{"compound": "a-Al₂O₃/a-InGaZnO₄ stack", "system": "Al atom (bonded to 4 O at 1.72 to 1.87 Å; bonded to the added O; 3.8 Å into the amorphous Al2O3 from the interface) at interstitial O (charge 0; 2.3 Å into the amorphous Al2O3 from the interface) in a stack", "method": "PBEsol ΔSCF on HSE06 geometries", "remark": "atoms' shifts narrowly missed their lab check; one small model of the interface; includes a wider rearrangement of the stack; atoms move off their sites; the frozen core made Al's shifts 12% off in test molecules", "Al 2p CLS vs. mean BE inside defect-free a-Al₂O₃ [eV]": 0.34, "initial-state (IS) core-level shift ΔE_IS of Al 2p, with the mean binding energy inside the defect-free amorphous Al₂O₃ taken as zero [eV]": 0.29, "final-state contribution to the Al 2p core-level shift relative to the mean line inside defect-free amorphous Al₂O₃ [eV]": 0.05}
{"compound": "cubic zinc monosulfide", "system": "aluminum replacing zinc paired with a sulfur vacancy, charge -1, atom: Al with 3 S at 2.32 to 2.43 Å and 1 Zn at 2.49 Å, part of the defect", "method": "r²SCAN ΔSCF", "remark": "such values missed their lab check, which had only other elements", "Al 2p binding energy minus that of aluminum substituting for zinc in charge state +1 [eV]": -1.81, "initial-state contribution to the Al 2p core-level shift relative to substitutional Al on the Zn site in charge state +1 [eV]": -1.47, "Al 2p XPS shift due to final-state effects (referenced to aluminum substituting for zinc in the +1 charge state) [eV]": -0.34}
{"compound": "β-Ga2O3", "space_group": "C2/m", "system": "Al on Ga's site next to Ca on Ga's site, charge -1, on the Ga site with 6 O at 1.94 to 2.07 Å, atom: Al with 6 O at 1.82 to 2.00 Å, part of the defect", "method": "PBEsol ΔSCF on r²SCAN geometries", "remark": "such values missed their lab check, which had only other elements", "Al 2p binding energy minus that of aluminum substituting for gallium in charge state 0 [eV]": -0.53}
{"compound": "a-Al₂O₃/a-In₃GaZn₂O₈ stack", "system": "Al atom (bonded to 3 O at 1.71 to 1.78 Å and 1 N at 1.89 Å; bonded to the added N; 0.5 Å into the amorphous Al2O3 from the interface) at an O vacancy with added N (charge +1; 0.1 Å into the amorphous In3GaZn2O8 from the interface) in a stack", "method": "HSE06 ΔSCF", "remark": "atoms' shifts narrowly missed their lab check; one small model of the interface; the frozen core made Al's shifts 12% off in test molecules", "Al 2p CLS vs. mean BE inside defect-free a-Al₂O₃ [eV]": 0.34}